DFT results

r2SCAN+rVV10//rev-vdW-DF2 predicts that the reaction HCHO* → CH2* + O* on Ir(111) precovered with 2.9 PF3 per nm² (1.03 nm² cell) (remark: not checked against measurements; an adsorbed state may be short-lived) has a ΔEr (each adsorbed species calculated separately) of -0.15 eV.

HSE06 (relaxed in HSE06) + transition-state theory with r2SCAN prefactors predicts that hydrogen interstitial defect in amorphous In-Si-Zn oxide of metal composition In:Si:Zn = 3:1:2 (model 5 (145 atoms/cell)) (remark: a learned potential made the glass; the activation energy is too high, to judge by measurements on In-Ga-Zn oxides; the highest saddle's energy is only estimated) has a log10 of the defect diffusion coefficient in cm²/s at 100 °C, with the Fermi level at the CBM and trapping at charge -1 of -17.1, a log10 of the defect diffusion coefficient in cm²/s at 200 °C, with the Fermi level at the CBM and trapping at charge -1 of -13.8, a log10 of the defect diffusion coefficient in cm²/s at 300 °C, with the Fermi level at the CBM and trapping at charge -1 of -11.6 and a log10 of the defect diffusion coefficient in cm²/s at 400 °C, with the Fermi level at the CBM and trapping at charge -1 of -10.1.

r2SCAN-D4//ωB97X-D3(BJ) gives the process e⁻ + Pt(OH)(acac)(g) → Pt(OH)(g) + acac⁺(g, rearranged) + 2 e⁻ (acac: acetylacetonato) (remark: not checked against measurements) a thermochemical threshold at 0 K of 12.00 eV.

LAK on r2SCAN geometries gives a Ga atom (bonded to 4 O; 3.46 Å from the defect) at an O vacancy (charge 0; the missing O was bonded to 1 Ga and 2 Zn; nearest metals Ga at 1.5 Å, Zn at 1.5 Å, Zn at 1.9 Å, Ga at 3.0 Å and Zn at 3.3 Å) in amorphous GaZnO_x (Ga/Zn = 1/2) (remark: such values missed their lab check; a learned potential made the glass) a ⁷¹Ga QCC (C_Q) of -7.2 MHz.